Calculated properties

RPBE on rescaled r²SCAN geometries run on cobalt aluminide (Pm-3m), Br at a vacancy trap on the Co sublattice (remark: not checked against measurements; run without spin, though r2SCAN would give the crystal moments; the small cell strains the interstitial, raising its energy) finished: log10 of the vacancies per host atom needed to trap half of the Br (100 °C) = -64.3, log10 of the vacancies per host atom needed to trap half of the Br (400 °C) = -35.6, log10 of the vacancies per host atom needed to trap half of the Br (800 °C) = -22.4